Simulation summary

C [Fd-3m, cubic], (1 1 0)-oriented surface, film thickness: 3.8 Å, termination: H; DFT-PBEsol; surface energy referenced to the bulk and molecular H2: -0.787 J m-2
Cd4MgS6Zn [P3m1, trigonal]; HSE06@PBE; calculated largest eigenvalue gap in the neighborhood of the Fermi level: 2.397 eV; calculated E_gap (HOMO-LUMO): 2.397 eV
NbO4V [Imm2, orthorhombic], (1 0 0)-oriented surface, 7.9 Å thin film; DFT-PBEsol; E_vac − E_F: 4.10 eV
GeSi [I-4m2, tetragonal], aluminum incorporated on the silicon sublattice (Al_Si) (next to 2 Ge and 2 Si), 1 of 15 replaced; PET-MAD-S 1.6 (machine-learned potential); substitution energy E_sub: 0.24 eV
Si2Sr [R-3m, rhombohedral], (11-20)-oriented surface, 9.7 Å thin film; PW91 (remark: doubtful: it includes the strain energy of another functional's geometry); surface energy σ: 0.87 J m-2
zinc-blende InP, (1 1 0)-oriented surface, 8.4 Å thin film; HSE06@PBE; ionisation energy: 5.63 eV; vs lab value: ionisation energy 5.69 eV ((110) face, photothreshold)
Co2Pd, film, in (110) orientation,, approx. thickness: 7 Å, orientation: {100} (parent cubic basis), substitution: Ir for outermost Pd; rVV10; E_vac − E_F: 5.26 eV
hcp Ni, substitutional platinum (Pt_Ni), with 2.78% platinum; DFT-PBEsol; a: 2.459 Å; cell length c: 4.035 Å; ⟨d⟩ from the doped site to its 12 NNs: 2.505 Å; atomic volume change ΔΩ/Ω_0: 1.577 %
BaCaF4 [R-3m], (11-20) surface, 8.3 Å film; PBE0@PBE; ionisation energy: 8.66 eV
Al2NiRu [P4/mmm, tetragonal], (1 1 0)-oriented surface, 10.5 Å thin film; DFT (LDA) (remark: doubtful: it includes the strain energy of another functional's geometry); surface energy σ: 2.32 J m-2
NiW [P4/mmm, tetragonal]; DFT-r2SCAN; mean atomic volume: 13.1 Å^3/atom
2H-Se2W, phosphorus incorporated on the selenium sublattice (P_Se), 1 of 16 replaced; DFT (LDA) (remark: doubtful: it includes the strain energy of another functional's geometry); substitution energy E_sub: 1.05 eV
SeTeZr, atomically thin sheet; DFT-PBE; electronic DOS in a window of about ±0.4 eV centered on the Fermi energy: 0.248 states/eV per atom
GaLiSe2, film, in (11-20) orientation,, approximately 8 Å thick, indexed in the unit cell of the ordered structure; DFT-PBEsol; ionisation energy: 5.77 eV
CN2Nb3 [Immm, orthorhombic]; DFT-PBEsol; electronic DOS in a window of about ±0.2 eV centered on the Fermi energy: 0.421 states/eV per atom
Bi2FeLaO6 [R3, rhombohedral], neutral antisite iron on the bismuth sublattice (Fe_Bi) (site 1 of 2), cell size N_atoms = 30; DFT-PBEsol; average outward movement of the atoms coordinating the defect site: -0.213 Å; max. displacement of host atoms: 0.383 Å